Calculated properties

- Cu2O [Pn-3m], Ca migration by the interstitial mechanism, path: the lowest for long-range travel, charge +2: r2SCAN meta-GGA (remark: a rival form or path lies close; it may have changed its form; not checked against measurements) E$_m$ at +2% biaxial (001) in-plane strain, most favourable orientation 0.206 eV, activation energy for migration in the most favorable orientation, uniaxially stressed along [110] to +1% strain 0.191 eV